The (112̄0) face of Hf₃TiAs₄ in No. 156 (7.4 Å thick) was studied in PBEsol, where its density of states within about 0.2 eV of the Fermi energy equals 0.628 states/eV per atom.
Within HSE06, a (110) surface slab of Co₂GaAl (roughly 8 Å in thickness, outermost Al sites occupied by Mn) is found to have a density of states within about 0.2 eV of the Fermi energy of 0.354 states/eV per atom, a spin polarization near the Fermi level of -21.69 % and a largest atomic spin magnetic moment of 3.927 Bohr magnetons.
Within PBEsol, the (111) face of Ti₃Te in No. 221 (11.8 Å thick) is found to have a density of states within about 0.2 eV of the Fermi energy of 1.079 states/eV per atom.
Within PBEsol, CsCo₂P₂ in No. 139 is found to have a density of states within about 0.2 eV of the Fermi energy of 0.436 states/eV per atom, a Voigt–Reuss–Hill shear modulus of 45.82 GPa, a polycrystalline Young's modulus (Hill) of 110.3 GPa, an elastic modulus C11 of 143.5 GPa, an elastic modulus C12 of 42.43 GPa and an elastic modulus C13 of 29.54 GPa.
Within r2SCAN, a (001) surface slab of MoCo₂ (t_film ≈ 8 Å, surface ∥ parent {0001}_hex, Ni replacing the outermost Co) is found to have a density of states within about 0.2 eV of the Fermi energy of 1.081 states/eV per atom, a spin polarization near the Fermi level of -14.31 % and a largest atomic spin magnetic moment of 1.099 Bohr magnetons.
Within PBEsol, the (110) face of MnFe₂Co in No. 25 (5.7 Å thick) is found to have a density of states within about 0.2 eV of the Fermi energy of 1.359 states/eV per atom and a largest atomic spin magnetic moment of 3.376 Bohr magnetons.
Within optB88-vdW, Zr₄IrGa in No. 97 is found to have a density of states within about 0.2 eV of the Fermi energy of 0.953 states/eV per atom.
Within r2SCAN+D3(BJ)-ATM, a nanosheet of TaW₄S₈Se₂ in No. 8 (1-layer slab) is found to have a density of states within about 0.2 eV of the Fermi energy of 0.219 states/eV per atom.
Within LDA+SOC, a (0001) surface slab of HfTa₂Nb₂ (≈10-Å-thick layer, indices in the ordered crystal's lattice basis) is found to have a density of states within about 0.2 eV of the Fermi energy of 1.455 states/eV per atom.
The (112̄0) face of NiAgCu₂Al₆ in No. 156 (8.3 Å thick) was studied in r2SCAN, where its density of states within about 0.2 eV of the Fermi energy equals 0.234 states/eV per atom.
Within PBEsol, Ta₈Co in No. 139 is found to have a density of states within about 0.2 eV of the Fermi energy of 0.922 states/eV per atom, a Voigt–Reuss–Hill shear modulus of 71.63 GPa, a polycrystalline Young's modulus (Hill) of 193.2 GPa, an elastic modulus C11 of 320.0 GPa, an elastic modulus C12 of 156.4 GPa and an elastic modulus C13 of 166.7 GPa.
Within HSEsol, the (001) face of Hf₄NbN₄ in No. 87 (6.8 Å thick) is found to have a density of states within about 0.2 eV of the Fermi energy of 0.365 states/eV per atom.
Within r2SCAN, the (112̄0) face of Co₂PtNiCu₄ in No. 156 (3.8 Å thick) is found to have a density of states within about 0.2 eV of the Fermi energy of 0.579 states/eV per atom, a spin polarization near the Fermi level of -47.52 % and a largest atomic spin magnetic moment of 2.112 Bohr magnetons.
A (010) surface slab of Cr₂O₃ (roughly 8 Å in thickness, outermost Cr sites occupied by V) was studied in r2SCAN, where its density of states within about 0.2 eV of the Fermi energy equals 0.366 states/eV per atom, its spin polarization near the Fermi level equals 99.97 % and its largest atomic spin magnetic moment equals 2.918 Bohr magnetons.
Within PBEsol, the (001) face of BaPt₄In₆ in No. 121 (14.9 Å thick) is found to have a density of states within about 0.2 eV of the Fermi energy of 0.492 states/eV per atom.
Within HISS, a (0001) surface slab of Zr₃In (roughly 10 Å in thickness, outermost In sites occupied by Sn) is found to have a density of states within about 0.2 eV of the Fermi energy of 0.991 states/eV per atom.